Simulation summary

Ti-Co-Pd compound Ti2CoPd (P4/mmm, No. 123); DFT (r2SCAN); cell volume per atom: 14.6 Å3/atom
Mg-In compound Mg4In5 (I4/mmm, No. 139); DFT (r2SCAN); absorption cross section per unit volume of a small sphere in water from 400 to 700 nm: 4.0 μm²/μm³; absorption cross section per unit volume of a small sphere in water from 700 to 1350 nm: 1.1 μm²/μm³
Cu2NiSi (P4/mmm); DFT (r2SCAN); unscreened Drude ħω_p: 7.18 eV; lowest bare plasma energy over all polarisations: 6.45 eV; energy of the lowest plasmon mode: 18.87 eV; −Re(ε)/Im(ε) at a wavelength of 633 nm: 0.35; solar absorptivity of the opaque material: 35 %; VLT (10 nm film): 33 %
C17H12FNO3 (P21, No. 4); r2SCAN+rVV10; CBM effective mass: 8.50 m0
potassium lithium cerium oxide (KLiCeO3) (P21/m, No. 11); DFT (r2SCAN); potassium 3p occupation number per atom: 6.0; potassium 3p band centre (filled states only, valence band top at zero): -12.03 eV; cerium 5d occupation number per atom: 1.5; cerium 5d band centre (filled states only, valence band top at zero): -1.93 eV; cerium 4f occupation number per atom: 0.9; cerium 4f band centre (filled states only, valence band top at zero): -0.69 eV
Al7BN8 (Cm, No. 8); DFT (r2SCAN); electron effective mass along the b axis: 0.37 m0; electron effective mass me* at 10° from the (001) normal: 0.40 m0; electron mass 10° off the a-axis: 0.81 m0
CrPdPt6 (P4/mmm); DFT (r2SCAN); max. atomic-sphere spin moment ms: 3.00 Bohr magnetons
sodium cobalt oxide (Na9Co2O7) (Pca21, No. 29); r2SCAN+U shifted to the HSE06 gap; RI (long-wavelength limit): 1.73; electronic contribution to the dielectric constant: 2.98; index of refraction n for 589 nm light: 1.78; double refraction at long wavelengths: 0.012; refractive-index anisotropy at 589 nm: 0.013; reciprocal dispersive power: 16
Y-Mg-Ni compound Y3MgNi2 (P4/mmm, No. 123); DFT (r2SCAN); interband part of Im ε(ω) at a photon energy of 0.5 eV: 51; interband part of Im ε(ω) at a photon energy of 0.75 eV: 35; interband part of Im ε(ω) at a photon energy of 1 eV: 21; interband part of Im ε(ω) at a photon energy of 1.25 eV: 13; interband part of Im ε(ω) at a photon energy of 1.5 eV: 12; interband part of Im ε(ω) at a photon energy of 2 eV: 12
Ti-Nb-Mo compound TiNbMo (I4mm, No. 107); DFT (r2SCAN); E_f: -0.06 eV/atom
La-Zr-Fe compound La2ZrFe9 (R-3m, No. 166); DFT (r2SCAN); size of the Zr NMR quadrupolar coupling CQ: 34.7 MHz; highest pure quadrupole resonance frequency of zirconium: 10.4 MHz
MgMoB4 (Immm); DFT (r2SCAN); ρλ product along the least favorable axis: 33.3 ×10⁻¹⁶ Ω m²
mercury indium fluoride (HgIn2F2) (I4/mmm, No. 139); hybrid DFT (HSE06); calculated band gap: 0.00 eV
CsTaCl2F4 (P42/mcm); hybrid DFT (HSE06); calculated lowest direct bandgap: 5.79 eV; calculated fundamental gap including spin–orbit effects: 5.64 eV; calculated SOC-corrected minimum direct gap: 5.70 eV
Ca-Cu-Al compound CaCuAl6 (P4/mmm, No. 123); DFT (r2SCAN); 3d-projected local density of states at the Fermi level per eV per calcium atom: 0.15; 3d-projected local density of states at the Fermi level per eV per copper atom: 0.031; 3p-projected local density of states at the Fermi level per eV per aluminum atom: 0.16
Ru-Rh-Pt compound RuRh2Pt (I-4m2, No. 119); DFT (r2SCAN); plasma frequency: 7.59 eV; root mean square (RMS) electron velocity on the Fermi surface: 5.09 ×10⁵ m/s; bulk resistivity × electron mean free path: 4.71 ×10⁻¹⁶ Ω m²; plasma frequency along the direction where it is lowest: 6.88 eV; maximum Drude plasma frequency: 7.92 eV; ρλ product along the best axis: 4.40 ×10⁻¹⁶ Ω m²
copper vanadium selenide (CuV2Se4) (Pm, No. 6); DFT (r2SCAN); ρλ product along the least favorable axis: 111 ×10⁻¹⁶ Ω m²; current spin polarisation P: 33 %
Ba3In5 (Cmcm); DFT (r2SCAN); incompressibility: 32 GPa
yttrium palladium arsenide (YPdAs2) (I4/mmm, No. 139); DFT (r2SCAN); L* value: 75; a* coordinate in CIELAB color space: 3; b* coordinate in CIELAB colour space: -1; colour coordinate C* (CIELAB): 4
manganese scandium indium fluoride (MnScInF6) (P312, No. 149); r2SCAN+U; depth of the opposite-spin VBM below the overall VBM: 0.41 eV; CBM offset between the two spin channels: 0.28 eV
MnAl2 (Pnma); DFT (r2SCAN); manganese 3d occupation number per atom: 5.9; band center ε_3d − EF of occupied Mn states: -2.64 eV; aluminum 3p occupation number per atom: 2.3; band center ε_3p − EF of occupied Al states: -4.23 eV
Y4GeSe3 (Cmmm); DFT (r2SCAN); optical reflectivity R at 450 nm: 27 %; optical reflectivity R at 550 nm: 28 %; optical reflectivity R at 633 nm: 25 %; optical reflectivity R at 650 nm: 24 %
La6CrGe2Se14 (P1, No. 1); r2SCAN+rVV10; conduction-band effective mass at 19° from [110]: 1.7 m0; electron mass 27° off the a-axis: 2.1 m0; electron effective mass at 10° from the c axis: 3.9 m0
Y-Mg-Ni-Zn compound YMgNiZn (F-43m, No. 216); DFT (r2SCAN) (remark: metallic, and in good metals electrons carry most of the heat); B/G ratio: 2.21; vl: 4.72 km s⁻¹; sound velocity vT (shear mode): 2.51 km s⁻¹; mean sound velocity vm: 2.80 km s⁻¹; Debye characteristic temperature: 318 K; minimum lattice thermal conductivity: 0.79 W m-1 K-1